Calculated properties

unimolecular decomposition of BFCl2(g) to BCl2(g) and F(g) by r²SCAN-D4//ωB97X-D3(BJ) (remark: not checked against measurements) => energy required to break the bond at T = 0 K 6.92 eV
removal of NH2 from gaseous GeCl3(NH2) to leave GeCl3 by r²SCAN-D4//ωB97X-D3(BJ) (remark: not checked against measurements) => energy required to break the bond at T = 0 K 3.29 eV